First-principles data

HISS predicts that Sn_In + F near the interface of amorphous HfO2 on amorphous In2O3 (0.3 Å into the a-In2O3 from interface 1) (remark: one site in one model; includes a wider rearrangement of the stack; not checked against measurements) has a binding energy (positive if bound) relative to a free F atom (Fermi level at the VBM of amorphous In2O3) of 4.09 eV and a binding energy (positive if bound) relative to a free F atom (Fermi level at mid-gap of amorphous In2O3) of 2.61 eV.